First-principles data

At the r2SCAN shifted to the HSE06 gap with spin–orbit coupling level, Bi2SiO5 (Pnma) shows an optical absorption edge at 1 μm⁻¹ (direct transitions only) of 4.00 eV, a theoretical offset of the absorption onset above the band gap of 0.55 eV, an optical absorption edge at 10 μm⁻¹ (direct transitions only) of 4.20 eV, a linear absorption coefficient (direct transitions, 589 nm) of 0.00 per μm and a η$_{max}$ of an ideal 0.5 μm thick solar cell (direct transitions only) of 0.0 %.

At the r2SCAN meta-GGA level, AlMnCo$_{2}$ (No. 123) shows a DOS at the Fermi level of 0.43 per eV per atom.

At the r2SCAN meta-GGA level, NiSr$_{2}$Ge$_{3}$ (No. 25) shows a Re ε$_{r}$ at 633 nm wavelength of 1.0 and an imaginary relative permittivity (2nk) at 633 nm of 15.

According to r2SCAN+rVV10, Tl2ZnSnBr6 (R-3) has a formation energy from the elements of -0.88 eV per atom.

According to r2SCAN meta-GGA, TiMoB (Cmcm) has a DOS at the Fermi level of 0.47 per eV per atom.

At the r2SCAN meta-GGA level, AlGa$_{2}$Pd$_{8}$ (No. 12) shows a mean atoms-in-molecules (AIM) charge on Pd of -0.40 e, a mean atoms-in-molecules (AIM) charge on Ga of 0.70 e and a mean atoms-in-molecules (AIM) charge on Al of 1.82 e.

At the r2SCAN meta-GGA level, CaCsAsO$_{4}$ (No. 11) shows a principal EFG component V$_{zz}$ at the Cs site of -8.40 ×10²¹ V/m², an asymmetry parameter η of the Cs EFG tensor of 0.83, an unsigned quadrupole coupling constant (QCC) of Cs of 0.697 MHz, a highest NQR transition frequency for Cs of 0.138 MHz, a principal EFG component V$_{zz}$ at the Ca site of -1.64 ×10²¹ V/m² and an asymmetry parameter η of the Ca EFG tensor of 0.64.

At the r2SCAN+rVV10 shifted to the HSE06 gap level, UCl3F (C2/m) shows an optical absorption edge at 1 μm⁻¹ (direct transitions only) of 3.16 eV, a theoretical offset of the absorption onset above the band gap of 0.07 eV, an optical absorption edge at 10 μm⁻¹ (direct transitions only) of 5.06 eV, a linear absorption coefficient (direct transitions, 589 nm) of 0.00 per μm and a η$_{max}$ of an ideal 0.5 μm thick solar cell (direct transitions only) of 2.9 %.

At the r2SCAN meta-GGA level, Zr2CuGeSi3 (Cmcm) shows an absorptive part of the interband relative permittivity at 0.5 eV of 35, an absorptive part of the interband relative permittivity at 0.75 eV of 34, an absorptive part of the interband relative permittivity at 1 eV of 39, an absorptive part of the interband relative permittivity at 1.25 eV of 30, an absorptive part of the interband relative permittivity at 1.5 eV of 27 and an absorptive part of the interband relative permittivity at 2 eV of 24.

At the r2SCAN meta-GGA level, Pt$_{12}$TiSc$_{3}$ (No. 123) shows a smallest platinum–platinum separation d$_{min}$ of 2.75 Å, a d$_{NN}$(Ti–Pt) of 2.75 Å and a d$_{NN}$(Sc–Pt) of 2.79 Å.

At the r2SCAN meta-GGA level, Au$_{5}$Ca$_{6}$ (No. 71) shows a Re ε$_{r}$ at 633 nm wavelength of -9.5 and an imaginary relative permittivity (2nk) at 633 nm of 3.4.

At the r2SCAN meta-GGA level, CoFeMnV (No. 216) shows an absorptive part of the interband relative permittivity at 3 eV of 18 and an absorptive part of the interband relative permittivity at 5 eV of 6.7.

According to r2SCAN meta-GGA, AlNiMgLa (No. 38) has a principal EFG component V$_{zz}$ at the Mg site of 1.00 ×10²¹ V/m², an asymmetry parameter η of the Mg EFG tensor of 0.40, an unsigned quadrupole coupling constant (QCC) of Mg of 4.79 MHz, a highest NQR transition frequency for Mg of 1.40 MHz, a principal EFG component V$_{zz}$ at the Al site of 1.19 ×10²¹ V/m² and an asymmetry parameter η of the Al EFG tensor of 0.53.

According to r2SCAN meta-GGA, Ba2Pd7ZnP3 (I-4m2) has a Ba 5p electron count per atom (filled states) of 6.0, a normalized first moment of the occupied Ba 5p projected density of states about E$_{F}$ of -12.78 eV, a Pd 4d electron count per atom (filled states) of 9.4, a normalized first moment of the occupied Pd 4d projected density of states about E$_{F}$ of -2.89 eV, a Zn 3d electron count per atom (filled states) of 10 and a normalized first moment of the occupied Zn 3d projected density of states about E$_{F}$ of -6.98 eV.

According to r2SCAN meta-GGA, Ru$_{5}$TaHf$_{2}$Si$_{2}$ (No. 127) has an atomic volume of 15.3 Å3/atom.

At the r2SCAN meta-GGA level, Ba3Rh4Zn2 (C2/m) (remark: metallic, and in good metals electrons carry most of the heat) shows a Pugh's ratio B/G of 2.96, a longitudinal sound velocity of 3.39 km/s, a transverse acoustic velocity of 1.64 km/s, a Debye-averaged speed of sound of 1.84 km/s, a T$_{Debye}$ of 190 K and a minimum lattice thermal conductivity κ$_{min}$ of 0.45 W/mK.

At the r2SCAN meta-GGA level, Pt$_{3}$LiB (No. 189) shows a stiffness coefficient c$_{11}$ of 283 GPa, a stiffness coefficient c$_{12}$ of 150 GPa, a stiffness coefficient c$_{13}$ of 124 GPa, a stiffness coefficient c$_{33}$ of 405 GPa and a stiffness coefficient c$_{44}$ of 26.4 GPa.

At the r2SCAN meta-GGA level, Au$_{12}$Mg$_{3}$Sc (No. 123) shows a R at λ = 450 nm of 50 %, a R at λ = 550 nm of 64 %, a R at λ = 633 nm of 75 % and a R at λ = 650 nm of 77 %.

At the r2SCAN+rVV10 level, CsBr$_{2}$Cl$_{6}$ (No. 15) shows a smallest chlorine–chlorine separation d$_{min}$ of 2.04 Å, a d$_{NN}$(Br–Cl) of 2.32 Å and a d$_{NN}$(Cs–Cl) of 3.53 Å.

According to r2SCAN meta-GGA, Ni$_{3}$TiCa$_{2}$As$_{4}$ (No. 115) has an average QTAIM atomic volume of Ca of 13.3 Å^3, an average QTAIM atomic volume of Ti of 11.5 Å^3, an average QTAIM atomic volume of Ni of 14.6 Å^3 and an average QTAIM atomic volume of As of 22.2 Å^3.

According to r2SCAN meta-GGA, Rh$_{4}$Ni$_{2}$Sc$_{2}$P (No. 139) has a width of the energy range where the principal components of Re ε differ in sign of 0.00 eV and a mean imaginary dielectric constant ε₂ due to interband transitions at wavelengths of 800 to 2500 nm of 31.

At the r2SCAN+U+rVV10 level, MnCuCsCl$_{5}$ (No. 15) shows an electron effective mass along an axis tilted 11 degrees from [101] of 1.3 mₑ, a m$_{e}$*[010] of 1.7 mₑ and an electron effective mass along an axis tilted 3 degrees from [10−1] of 4.6 mₑ.

According to r2SCAN meta-GGA, Co$_{4}$U$_{3}$Ge$_{7}$ (No. 139) has a formation energy from the elements of -0.37 eV per atom.

According to r2SCAN meta-GGA, Au$_{3}$Sb$_{2}$ (No. 166) has an absorptive part of the interband relative permittivity at 0.5 eV of 103, an absorptive part of the interband relative permittivity at 0.75 eV of 89, an absorptive part of the interband relative permittivity at 1 eV of 61, an absorptive part of the interband relative permittivity at 1.25 eV of 44, an absorptive part of the interband relative permittivity at 1.5 eV of 35 and an absorptive part of the interband relative permittivity at 2 eV of 22.

At the r2SCAN meta-GGA level, ZrHfY$_{2}$As$_{4}$ (No. 10) shows an As 4p electron count per atom (filled states) of 3.9 and a normalized first moment of the occupied As 4p projected density of states about E$_{F}$ of -3.60 eV.

According to r2SCAN meta-GGA, AuCaBa$_{3}$ (No. 221) has a theoretical band gap E$_{g}$ of 0.00 eV.

According to r2SCAN+rVV10, Rb5PdAs2 (P63/mmc) has a Rb 4p electron count per atom (filled states) of 6.0, a normalized first moment of the occupied Rb 4p projected density of states about E$_{F}$ of -12.63 eV, a Pd 4d electron count per atom (filled states) of 9.4, a normalized first moment of the occupied Pd 4d projected density of states about E$_{F}$ of -2.29 eV, an As 4s electron count per atom (filled states) of 1.8 and a normalized first moment of the occupied As 4s projected density of states about E$_{F}$ of -9.61 eV.

At the HSE06 hybrid DFT level, Pa$_{3}$LiK$_{4}$Te$_{8}$ (No. 166) shows a theoretical band gap E$_{g}$ of 0.00 eV.

According to r2SCAN meta-GGA, ZnNiNb (No. 194) has an absorptive part of the interband relative permittivity at 3 eV of 18 and an absorptive part of the interband relative permittivity at 5 eV of 8.4.

According to r2SCAN+rVV10, PbFCl-type CaBrF has an energy above the hull (EAH) of 0.0 meV/atom, an atomization energy per atom of 4.86 eV per atom and a calculated density of 3.89 g cm⁻³.

At the r2SCAN+rVV10 level, InBiS (No. 12) shows a m$_{e}$*[010] of 0.13 mₑ, an electron effective mass perpendicular to the ab plane of 0.13 mₑ and an electron effective mass m$_{e}$* along the a direction of 0.31 mₑ.

At the r2SCAN+rVV10 level, Rb2AgGdCl6 (Fm-3m) shows a Curie–Weiss θ of -0.74 K.